Calculations on an atomically thin sheet of As2 F12 Mn1 with HISS yield a CBM depth below vacuum of 4.96 eV. With HSE06+D3, we obtain for an atomically thin sheet of monoclinic Br6 Sn1 Zr1 (No. 12) (2 layers) a CBM depth below vacuum of 4.11 eV. Calculations on a trigonal Cs2 F6 Fe1(11$\bar{2}$0) slab (No. 164) (9.1 Å film) with PBEsol yield a CBM depth below vacuum of 5.58 eV. Calculations on a hexagonal Ba1 Cu1 Sb1(11$\bar{2}$0) slab (No. 194) (4.5 Å film) with PBEsol yield a CBM depth below vacuum of 2.61 eV. With r²SCAN+D3(BJ), we obtain for a sheet of VSe2 (P-6m2) (1 layer) a CBM depth below vacuum of 5.24 eV. With LDA, we obtain for an atomically thin sheet of trigonal In1 S3 Si1 (No. 162) (3 layers) a CBM depth below vacuum of 4.99 eV. With r2SCAN, we obtain for V$_{Ga}^{×}$ in a sheet of F1 Ga1 S1 (48-atom cell) (remark: doubtful) a CBM depth below vacuum of 6.15 eV. With r2SCAN, we obtain for an orthorhombic Pb4 S3 Se1(1 0 0) slab (No. 59) (4.2 Å film) a CBM depth below vacuum of 2.98 eV. With r²SCAN+D3(BJ), we obtain for a sheet of TiSnPtS6 (R3) (3 layers) (remark: doubtful: the cells may differ in a second way, such as a distortion that only some of them made, so their differences needn't come from the stated change) a CBM depth below vacuum of 5.70 eV. With vdW-DF3-opt1, we obtain for the (010) surface of Cd4S3Te (Cm) (4.2 Å film) a CBM depth below vacuum of 3.86 eV. With HSEsol, we obtain for a sheet of HfZrTiS6 a CBM depth below vacuum of 5.38 eV. Calculations on an orthorhombic Ca3 H2 Pb1(1 1 0) slab (No. 63) (20.8 Å film) with r2SCAN yield a CBM depth below vacuum of 2.69 eV. Calculations on a trigonal Mg1 Pb1 Se3 Sn1(11$\bar{2}$0) slab (No. 156) (10.3 Å film) with revTPSS yield a CBM depth below vacuum of 3.74 eV. Calculations on a tetragonal K2 O4 U1(0 0 1) slab (No. 139) (19.8 Å film) with HSE12 yield a CBM depth below vacuum of 0.57 eV. With PBEsol, we obtain for an orthorhombic Cu2 Hg1 S4 Sn1(1 1 0) slab (No. 31) (10.1 Å film) a CBM depth below vacuum of 4.53 eV. Calculations on an orthorhombic Ge1 Si2(0 0 1) slab (No. 53) (5.5 Å film, hydrogen-capped) with sX-LDA yield a CBM depth below vacuum of 3.27 eV.